Simulation summary

Sn3Sb2Te (Fddd, No. 70) was studied in r²SCAN+rVV10, where its Sn-5s N(EF) per eV per Sn atom equals 0.16, its Sn-5p N(EF) per eV per Sn atom equals 0.25, its Sb-5s N(EF) per eV per Sb atom equals 0.027, its Sb-5p N(EF) per eV per Sb atom equals 0.47, its Te-5s N(EF) per eV per Te atom equals 0.019 and its Te-5p N(EF) per eV per Te atom equals 0.43. Zn5La2Ge3 (Ibam, No. 72) was studied in r²SCAN, where its La-5d N(EF) per eV per La atom equals 0.42, its La-4f N(EF) per eV per La atom equals 0.13, its Zn-3d N(EF) per eV per Zn atom equals 0.007, its Ge-4s N(EF) per eV per Ge atom equals 0.024 and its Ge-4p N(EF) per eV per Ge atom equals 0.18. PtIrFeTa (Pmmm, No. 47) was studied in r²SCAN, where its Ta-5d N(EF) per eV per Ta atom equals 0.31, its Fe-3d N(EF) per eV per Fe atom equals 0.55, its Ir-5d N(EF) per eV per Ir atom equals 0.16 and its Pt-5d N(EF) per eV per Pt atom equals 0.13. Within r²SCAN, Pd3NiP2 (Ibam, No. 72) is found to have a Ni-3d N(EF) per eV per Ni atom of 0.64, a Pd-4d N(EF) per eV per Pd atom of 0.33 and a P-3p N(EF) per eV per P atom of 0.51. Within r²SCAN, ZrNb7 (R-3m) is found to have a Zr-4d N(EF) per eV per Zr atom of 1.52 and a Nb-4d N(EF) per eV per Nb atom of 1.31. Within r²SCAN, Pd2Ni2TiZrHfAs4 (Pm, No. 6) is found to have an As-4p N(EF) per eV per As atom of 0.069. Zr5ScP6 (C2/m, No. 12) was studied in r²SCAN, where its Sc-3d N(EF) per eV per Sc atom equals 0.42, its Zr-4d N(EF) per eV per Zr atom equals 0.68 and its P-3p N(EF) per eV per P atom equals 0.12. Y2Pd3PtAl4 (P-4m2) was studied in r²SCAN, where its Y-4d N(EF) per eV per Y atom equals 1.07, its Pd-4d N(EF) per eV per Pd atom equals 0.28, its Pt-5d N(EF) per eV per Pt atom equals 0.38 and its Al-3p N(EF) per eV per Al atom equals 0.61. Within r²SCAN, Nd3Pt2 (R-3) is found to have a Nd-5d N(EF) per eV per Nd atom of 1.13 and a Pt-5d N(EF) per eV per Pt atom of 0.14. BiAg2Y5 (I4/mcm, No. 140) was studied in r²SCAN, where its Y-4d N(EF) per eV per Y atom equals 1.11, its Ag-4d N(EF) per eV per Ag atom equals 0.063, its Bi-6s N(EF) per eV per Bi atom equals 0.015 and its Bi-6p N(EF) per eV per Bi atom equals 0.12. Within r²SCAN, PtCoSc2 (P4/mmm, No. 123) is found to have a Sc-3d N(EF) per eV per Sc atom of 0.33, a Co-3d N(EF) per eV per Co atom of 0.10 and a Pt-5d N(EF) per eV per Pt atom of 0.12. Al2GaAu3 (P21/m, No. 11) was studied in r²SCAN, where its Au-5d N(EF) per eV per Au atom equals 0.055, its Ga-4s N(EF) per eV per Ga atom equals 0.063, its Ga-4p N(EF) per eV per Ga atom equals 0.30 and its Al-3p N(EF) per eV per Al atom equals 0.24. Mo2TiSi6 (C222, No. 21) was studied in r²SCAN, where its Ti-3d N(EF) per eV per Ti atom equals 1.08, its Mo-4d N(EF) per eV per Mo atom equals 0.61 and its Si-3p N(EF) per eV per Si atom equals 0.079. Within r²SCAN, Mg24Y5 (I-43m, No. 217) is found to have an Y-4d N(EF) per eV per Y atom of 1.73. Within r²SCAN, Mn3MoSc2 (C2/m, No. 12) is found to have a Sc-3d N(EF) per eV per Sc atom of 0.84, a Mo-4d N(EF) per eV per Mo atom of 0.70 and a Mn-3d N(EF) per eV per Mn atom of 0.63. Y2Ni4AuGe3 (P-4m2) was studied in r²SCAN, where its Y-4d N(EF) per eV per Y atom equals 0.76, its Ni-3d N(EF) per eV per Ni atom equals 0.67, its Au-5d N(EF) per eV per Au atom equals 0.17, its Ge-4s N(EF) per eV per Ge atom equals 0.040 and its Ge-4p N(EF) per eV per Ge atom equals 0.46.